Calculated properties

DFT-PBEsol run on GeSi2O6 [C222], (010) plane strained biaxially by -1.6% finished: theoretical smallest direct gap = 4.492 eV